r2SCAN predicts that W2IrCu [Cmmm] has an energy of formation of 0.08 eV/atom.

optB88-vdW predicts that tetragonal Cu2MgSiS4 [No. 121] (remark: doubtful: it includes the strain energy of another functional's geometry) has an energy of formation of -0.87 eV/atom.

PET-OMat-S+D3(BJ) (machine-learned potential) predicts that rhombohedral Ga2In3P3Sb2 [No. 160] has an energy of formation of -0.08 eV/atom.

PBEsol gives orthorhombic Al4P2AsSb [No. 38] an energy of formation of -0.37 eV/atom.

AM05 gives MoW2N3 [R32] an energy of formation of -0.29 eV/atom.

PET-OMat-S (machine-learned potential) gives rhombohedral AlCuCaBa [No. 160] an energy of formation of -0.12 eV/atom.

r2SCAN-L gives tetragonal Ti2SiPTe2 [No. 115] (remark: doubtful: it includes the strain energy of another functional's geometry) an energy of formation of -0.72 eV/atom.

r2SCAN gives tetragonal AlAgGeS4 [No. 82] an energy of formation of -0.71 eV/atom.

HSE06 gives monoclinic Ag2Sr2Se3 [No. 12] an energy of formation of -1.33 eV/atom.

LDA predicts that rhombohedral SnLiNO [No. 160] (remark: doubtful: it includes the strain energy of another functional's geometry) has an energy of formation of -1.11 eV/atom.

N12 predicts that tetragonal MgGeSb2 [No. 122] has an energy of formation of 0.03 eV/atom.

r2SCAN gives rhombohedral Ga6AlP3Bi4 [No. 160] an energy of formation of -0.10 eV/atom.

r2SCAN gives trigonal Zn3SeTe2 [No. 156] an energy of formation of -0.63 eV/atom.

PBEsol+D3 predicts that rhombohedral TlBa2KI6 [No. 146] (remark: doubtful: it includes the strain energy of another functional's geometry) has an energy of formation of -1.87 eV/atom.

RPA@r2SCAN gives tetragonal CuZnV2 [No. 99] an energy of formation of 0.07 eV/atom.

RPA@r2SCAN predicts that rhombohedral Sn2Se3 [No. 166] has an energy of formation of -0.39 eV/atom.

r2SCAN-L gives monoclinic HgCdMgSe3 [No. 8] (remark: doubtful: it includes the strain energy of another functional's geometry) an energy of formation of -0.75 eV/atom.

PET-OMat-S (machine-learned potential) gives tetragonal HgBeGe2As4 [No. 121] an energy of formation of -0.04 eV/atom.

r2SCAN+rVV10 predicts that orthorhombic GeZr3C3Sn [No. 25] has an energy of formation of -0.11 eV/atom.

RPA@r2SCAN gives trigonal In4P2AsSb [No. 156] an energy of formation of -0.23 eV/atom.

LDA gives tetragonal GaRh6Hf [No. 123] (remark: doubtful: it includes the strain energy of another functional's geometry) an energy of formation of -0.50 eV/atom.

r2SCAN predicts that orthorhombic NiCoAu2Ca2P4 [No. 21] has an energy of formation of -0.55 eV/atom.

RPA@r2SCAN predicts that tetragonal TiW2C3 [No. 139] has an energy of formation of -0.25 eV/atom.

SG4 gives rhombohedral ordered AlAs0.4Sb0.6 [No. 160] an energy of formation of -0.13 eV/atom.